Simulation summary

r²SCAN+rVV10 run on clean Si(001)-(2×1) surface, band of the wag of BH2 bonded to two Ge (one mode per cell) at the reacting site after the step BH3(g) → BH2* + H* (at the two atoms of one dimer (bare Ge and bare Ge)), 2.4 nm² cell (remark: the product may have lower forms) finished: harmonic frequency = 760 cm⁻¹, ν̃_harm with H replaced by ²H = 608 cm⁻¹